r²SCAN with HSE06 band edges run on HfNi/a-HfSiO4 interface (remark: a learned potential made the glass; doubtful) finished: p-type Schottky barrier = 4.80 eV
r²SCAN with HSE06 band edges run on FeTa/a-HfO2 interface (remark: a learned potential made the glass; doubtful) finished: p-type Schottky barrier = 4.16 eV
r²SCAN with HSE06 band edges run on RuSn on amorphous ZrO2 (remark: a learned potential made the glass; doubtful) finished: p-type Schottky barrier = 3.53 eV
r²SCAN with hybrid band edges run on a-Zr0.6Si0.4O1.71N0.19/GaN (remark: a learned potential made the glass) finished: valence band discontinuity (barrier for holes from GaN into Zr0.6Si0.4O1.71N0.19) = 1.00 eV
r²SCAN with hybrid band edges run on amorphous Hf2Pr2O7 on GaN (remark: a learned potential made the glass; 4f levels left out) finished: valence band discontinuity (barrier for holes from GaN into Hf2Pr2O7) = 0.715 eV
r²SCAN with HSE06 band edges run on Hf3Ru on amorphous HfO2 (remark: a learned potential made the glass; doubtful) finished: p-type Schottky barrier = 4.49 eV
r²SCAN with HSE06 band edges run on Sb3Ni/a-ZrO2 interface (remark: a learned potential made the glass; doubtful) finished: p-type Schottky barrier = 3.21 eV
r²SCAN with HSE06 band edges run on OsSi3/a-HfO2 interface (remark: a learned potential made the glass; doubtful) finished: p-type Schottky barrier = 3.99 eV
r²SCAN with HSE06 band edges run on Sb3Ru/a-HfSiO4 interface (remark: a learned potential made the glass; doubtful) finished: p-type Schottky barrier = 3.96 eV
r²SCAN with HSE06 band edges run on Nb3Pt/a-HfO2 interface (remark: a learned potential made the glass; doubtful) finished: p-type Schottky barrier = 4.06 eV
r²SCAN with hybrid band edges run on a-La0.8Al0.2O1.5/4H-SiC (remark: a learned potential made the glass) finished: valence band discontinuity (barrier for holes from 4H-SiC into La0.8Al0.2O1.5) = 1.82 eV
r²SCAN with HSE06 band edges run on TlV on amorphous HfO2 (remark: a learned potential made the glass; doubtful) finished: p-type Schottky barrier = 3.95 eV
r²SCAN with HSE06 band edges run on Zn3Co/a-HfO2 interface (remark: a learned potential made the glass; doubtful) finished: p-type Schottky barrier = 4.05 eV
r²SCAN with HSE06 band edges run on AlTc on amorphous ZrO2 (remark: a learned potential made the glass; doubtful) finished: p-type Schottky barrier = 3.98 eV
r²SCAN with HSE06 band edges run on AuZr/a-SiO2 interface (remark: a learned potential made the glass; doubtful) finished: p-type Schottky barrier = 5.36 eV
r²SCAN with hybrid band edges run on a-Al0.9Sn0.1O0.94N0.4/GaN (remark: a learned potential made the glass) finished: valence band discontinuity (barrier for holes from GaN into Al0.9Sn0.1O0.94N0.4) = 0.566 eV
r²SCAN with HSE06 band edges run on HfY/a-Al2O3 interface (remark: a learned potential made the glass; doubtful) finished: p-type Schottky barrier = 4.95 eV
r²SCAN with HSE06 band edges run on Ir3W on amorphous HfO2 (remark: a learned potential made the glass; doubtful) finished: p-type Schottky barrier = 3.18 eV
r²SCAN with HSE06 band edges run on Ga3Sr on amorphous SiO2 (remark: a learned potential made the glass; doubtful) finished: p-type Schottky barrier = 6.13 eV
r²SCAN with HSE06 band edges run on BiTi/a-Al2O3 interface (remark: a learned potential made the glass; doubtful) finished: p-type Schottky barrier = 4.33 eV
r²SCAN with HSE06 band edges run on W3Pb/a-SiO2 interface (remark: a learned potential made the glass; doubtful) finished: p-type Schottky barrier = 4.97 eV
r²SCAN with HSE06 band edges run on Zr3Hf/a-Al2O3 interface (remark: a learned potential made the glass; doubtful) finished: p-type Schottky barrier = 4.64 eV
r²SCAN with HSE06 band edges run on Al on amorphous HfO2 (remark: a learned potential made the glass; doubtful) finished: p-type Schottky barrier = 4.46 eV
r²SCAN with HSE06 band edges run on IrSi3/a-HfO2 interface (remark: a learned potential made the glass; doubtful) finished: p-type Schottky barrier = 4.11 eV
r²SCAN with HSE06 band edges run on Ti3Sn on amorphous Al2O3 (remark: a learned potential made the glass; doubtful) finished: p-type Schottky barrier = 4.73 eV
r²SCAN with hybrid band edges run on a-B0.8Ba0.2O1.4/4H-SiC (remark: a learned potential made the glass) finished: valence band discontinuity (barrier for holes from 4H-SiC into B0.8Ba0.2O1.4) = 3.16 eV
r²SCAN with HSE06 band edges run on Pb/a-SiO2 interface (remark: a learned potential made the glass; doubtful) finished: p-type Schottky barrier = 5.42 eV
r²SCAN with HSE06 band edges run on MoTi/a-SiO2 interface (remark: a learned potential made the glass; doubtful) finished: p-type Schottky barrier = 5.37 eV
r²SCAN with HSE06 band edges run on ScTi/a-Al2O3 interface (remark: a learned potential made the glass; doubtful) finished: p-type Schottky barrier = 4.83 eV
r²SCAN with HSE06 band edges run on Cu3Hf/a-ZrO2 interface (remark: a learned potential made the glass; doubtful) finished: p-type Schottky barrier = 4.04 eV
r²SCAN with HSE06 band edges run on Ba3Zr/a-ZrO2 interface (remark: a learned potential made the glass; doubtful) finished: p-type Schottky barrier = 4.38 eV
r²SCAN with HSE06 band edges run on BaNi on amorphous Al2O3 (remark: a learned potential made the glass; doubtful) finished: p-type Schottky barrier = 5.05 eV